We ran r²SCAN on Ti-site Pd (Pd_Ti) in ordered Hf0.5Ti0.5O2 (Pnc2) (substitution level 1/4) and found that its substitution energy is 9.13 eV.
When Pb-site Na (Na_Pb) in clausthalite (PbSe) (substitution level 1/16) is calculated with r²SCAN, the substitution energy is -0.51 eV.
When Ag-site Pb (Pb_Ag) (site 2 of 3) in Ag2Cu (P-3m1) (substitution level 1/24) is calculated with GGA-PBEsol (remark: doubtful), the substitution energy is 0.63 eV.
When Se-site Te (Te_Se) (site 1 of 3) in Nb2S5Se3W2 (Pm) (substitution level 1/6) is calculated with rev-vdW-DF2 (remark: doubtful: it includes the strain energy of another functional's geometry), the substitution energy is 0.92 eV.
When Pd-site Fe (Fe_Pd) in PdSrTe3Zr (P21/m) (substitution level 1/4) is calculated with GAM (remark: doubtful: this method may have relaxed the cell to another structure than the given one), the substitution energy is 1.59 eV.
We ran DFT-LDA on I substituting for Se (next to 1 As and 1 Se) in As2Se5 (Fdd2) (1 in 20) (remark: doubtful: it includes the strain energy of another functional's geometry) and found that its substitution energy is -0.13 eV.
When O-site Se (Se_O) in O6Ru2Sr (P-31m) (substitution level 1/18) is calculated with r²SCAN (remark: doubtful: the cells may differ in a second way, such as a distortion that only some of them made, so their differences needn't come from the stated change), the substitution energy is 2.41 eV.
When In substituting for Al in Pd2CuAl4 (P4/mmm) (1 in 16) is calculated with GGA-PBEsol, the substitution energy is 0.76 eV.